Calculated properties

Compound & Space group & System & Method & Formation energy [eV/atom] & experiment \\
\hline
rhombohedral NaCuV$_{2}$O$_{6}$ & R3, rhombohedral & - & r2SCAN & -2.2 & - \\
hexagonal MnFeAs & P$\bar{6}$2m, hexagonal & - & r2SCAN & -0.2 & - \\
alpha-MnO$_{2}$ & - & - & r2SCANh & -1.9 & MnO2 (pyrolusite, P42/mnm): formation enthalpy -520.9 kJ/mol (298 K) \\
monoclinic HfTi$_{2}$C$_{2}$ & C2/m, monoclinic & - & r2SCAN & -0.9 & - \\
trigonal MgBe$_{2}$N$_{2}$ & P$\bar{3}$m1, trigonal & - & HSE06 & -1.1 & - \\
KNa4BaSb3 & P4/mmm & - & r2SCAN+rVV10 & -0.7 & - \\
monoclinic LiMoF$_{4}$ & P2/c, monoclinic & - & HSE06 & -2.7 & - \\
tetragonal Cs$_{5}$GdS$_{4}$ & P$\bar{4}$2$_{1}$c, tetragonal & - & PBE & -1.3 & - \\
orthorhombic ZrO$_{2}$ & Pmma, orthorhombic & - & PBE & -3.3 & ZrO2 (phase not stated): formation enthalpy -1097.5 kJ/mol (single crystal, 298.15 K, combustion calorimetry) \\
2H-WSeS & P6$_{3}$mc, hexagonal & - & r2SCAN+D4 & -0.8 & - \\
orthorhombic CaSc$_{5}$Al$_{2}$ & Amm2, orthorhombic & - & PBE & -0.2 & - \\
hexagonal VWC$_{2}$ & P6$_{3}$/mmc, hexagonal & - & PBE & -0.2 & - \\
triclinic BaPtF$_{5}$ & P$\bar{1}$, triclinic & - & r2SCAN & -2.7 & - \\
LiLu2NS2 & P-3m1 & - & r2SCAN & -2.0 & - \\
CsSbO2 & C2/c & - & r2SCAN & -1.6 & - \\
Ge2Te3 & R3 & - & r2SCAN+rVV10 & 0.0 & - \\
triclinic Mo$_{2}$Si$_{4}$O$_{7}$(PO$_{4}$)$_{4}$ & P$\bar{1}$, triclinic & - & r2SCAN+U & -2.6 & - \\
tetragonal MnAl$_{2}$Te$_{4}$ & I$\bar{4}$2m, tetragonal & - & r2SCANh & -0.6 & - \\
tetragonal ZrVW & P$\bar{4}$m2, tetragonal & - & PBE & -0.1 & - \\
cubic Cs$_{2}$TlBiF$_{6}$ & Fm$\bar{3}$m, cubic & - & PBE & -2.4 & - \\
trigonal NiCoTe$_{2}$ & P$\bar{3}$m1, trigonal & spin-unpolarized & r2SCAN & 0.0 & - \\
B2 NbRu & Pm$\bar{3}$m, cubic & - & r2SCAN & -0.2 & - \\
tetragonal SrPbRu$_{2}$O$_{6}$ & I4/mmm, tetragonal & - & r2SCAN & -1.6 & - \\
tetragonal RbBiTi$_{2}$O$_{6}$ & I4mm, tetragonal & - & r2SCAN+rVV10 & -2.7 & - \\
monoclinic IrSCl$_{3}$ & P2$_{1}$, monoclinic & - & r2SCAN+rVV10 & -0.7 & - \\
trigonal LaNi$_{4}$RhH$_{6}$ & P3m1, trigonal & - & r2SCAN & -0.2 & - \\
cubic K$_{2}$HgS & Fm$\bar{3}$m, cubic & - & r2SCAN & -0.9 & - \\
monoclinic AgHgF$_{7}$ & C2/c, monoclinic & - & PBE & -1.0 & - \\
monoclinic Pb(AsF$_{6}$)F$_{3}$ & C2/c, monoclinic & - & r2SCAN & -2.1 & - \\
trigonal Zn$_{2}$Al & P$\bar{3}$m1, trigonal & - & r2SCAN & 0.0 & - \\
tetragonal KLaTc$_{2}$O$_{6}$ & P4/mmm, tetragonal & - & r2SCAN & -2.3 & - \\
RbMn3O6 & Cm & - & r2SCAN & -2.1 & - \\